First-principles data

According to revTPSS, a N_S center (4-fold site) in Ag2V3S6Te [P-62m] (doped with 16.7% nitrogen) has a N(E) within ~0.4 eV of EF of 0.498 states/eV per atom.
At the DFT (PBEsol) level, a (11-20)-oriented slab of GdCuO2 (approximately 7 Å thick, indexed in the unit cell of the ordered structure) shows a lattice parameter along the a axis of 5.995 angstrom, a unit cell dimension b of 6.218 angstrom, a mean nearest-neighbor separation of 1.886 angstrom and a distance between the outermost atomic planes of 5.190 angstrom.